{"formula": "CdGa4As4Se", "sg": "R3m", "case": "+2% uniaxial strain along [11-20]", "xc": "DFT-PBEsol", "energy difference ΔE with respect to the unstrained lattice [meV/atom]": 2.538, "axial stress under uniaxial loading (tensile positive) [GPa]": 1.798}
{"formula": "Fe7Ni intermetallic", "sg": "No. 65", "case": "+3.6% biaxial strain in (001), no Poisson relaxation", "xc": "DFT-PBEsol", "remark": "doubtful", "energy difference ΔE with respect to the unstrained lattice [meV/atom]": 36.83}
{"formula": "Zr3Ti3C2N4", "sg": "Pmm2", "case": "-2.4% uniaxial strain along [010]", "xc": "PET-OMAD-S (machine-learned potential)", "energy difference ΔE with respect to the unstrained lattice [meV/atom]": 10.50, "axial stress under uniaxial loading (tensile positive) [GPa]": -13.46}
{"formula": "Ga2BPAs2", "sg": "Imm2", "case": "+3% biaxial strain in the (001) plane, other dimensions held", "xc": "DFT-PBEsol", "energy difference ΔE with respect to the unstrained lattice [meV/atom]": 18.94, "⟨σ_∥⟩ (tension positive) [GPa]": 5.440}
{"formula": "SbInO3", "sg": "No. 62", "case": "under +3.6% shear between [010] and [001]", "xc": "PET-OMAD-S (machine-learned potential)", "energy difference ΔE with respect to the unstrained lattice [meV/atom]": 3.695, "shear stress [GPa]": 2.477}
{"formula": "CrCo8 intermetallic", "sg": "No. 139", "case": "under uniaxial strain of +0.8% in the [100] direction", "xc": "SevenNet-0 (machine-learned potential)", "energy difference ΔE with respect to the unstrained lattice [meV/atom]": 0.276, "axial stress under uniaxial loading (tensile positive) [GPa]": 1.060}
{"formula": "TaCu5 intermetallic", "sg": "No. 189", "case": "uniaxially strained by +3% along [0001], zero transverse strain", "xc": "DFT-r2SCAN", "remark": "doubtful", "energy difference ΔE with respect to the unstrained lattice [meV/atom]": 8.997}
{"formula": "In2Ga2P3Sb", "sg": "No. 8", "case": "under biaxial strain of +1.5% in the (010) plane", "xc": "DFT-PBEsol", "energy difference ΔE with respect to the unstrained lattice [meV/atom]": 4.220, "⟨σ_∥⟩ (tension positive) [GPa]": 1.881}
{"formula": "Bi3SbSeTe5", "sg": "No. 6", "case": "+1% biaxial strain in (001), no Poisson relaxation", "xc": "MACE-MPA-0+D3(BJ) (machine-learned potential)", "energy difference ΔE with respect to the unstrained lattice [meV/atom]": 1.758, "⟨σ_∥⟩ (tension positive) [GPa]": 0.845}
{"formula": "PtCu3Al intermetallic", "sg": "No. 44", "case": "under +1.12% shear between [001] and [100]", "xc": "MACE-MPA-0 (machine-learned potential)", "energy difference ΔE with respect to the unstrained lattice [meV/atom]": 0.263, "shear stress [GPa]": 0.573}
{"formula": "CrAu3", "sg": "Pm-3m", "case": "+2% biaxial strain in the (001) plane", "xc": "DFT (LDA)", "remark": "doubtful", "energy difference ΔE with respect to the unstrained lattice [meV/atom]": 3.764}
{"formula": "Ga3Al2N4P", "sg": "No. 160", "case": "under uniaxial strain of +2.4% in the [0001] direction", "xc": "PET-OMAD-S (machine-learned potential)", "energy difference ΔE with respect to the unstrained lattice [meV/atom]": 6.297, "axial stress under uniaxial loading (tensile positive) [GPa]": 6.702}
{"formula": "ordered WSe1.25Te0.75", "sg": "No. 156", "case": "under biaxial strain of +1% in the (0001) plane", "xc": "r2SCAN+D3(BJ)", "energy difference ΔE with respect to the unstrained lattice [meV/atom]": 2.644, "⟨σ_∥⟩ (tension positive) [GPa]": 1.922}
{"formula": "lithium barium bismuth oxide LiBa4Bi3O12", "sg": "No. 229", "case": "under uniaxial strain of +1% in the [111] direction", "xc": "DFT-r2SCAN", "energy difference ΔE with respect to the unstrained lattice [meV/atom]": 0.592, "axial stress under uniaxial loading (tensile positive) [GPa]": 1.454}
{"formula": "Li2SiO3", "sg": "No. 36", "case": "under uniaxial strain of +2.4% in the [010] direction", "xc": "DFT-PBEsol", "energy difference ΔE with respect to the unstrained lattice [meV/atom]": 1.687, "axial stress under uniaxial loading (tensile positive) [GPa]": 2.595}
{"formula": "Ti2Pt3Ni3 intermetallic", "sg": "No. 47", "case": "uniaxially strained by +1% along [010], zero transverse strain", "xc": "DFT-PBEsol", "energy difference ΔE with respect to the unstrained lattice [meV/atom]": 1.310, "axial stress under uniaxial loading (tensile positive) [GPa]": 3.611}